Computed values

1. PtRu (space group Pmn2<sub>1</sub>), (100) slab, 8.2 Å thick film: optB88-vdW mean density of states in a window of roughly ±0.2 eV centred on E<sub>F</sub> 1.458 states/eV per atom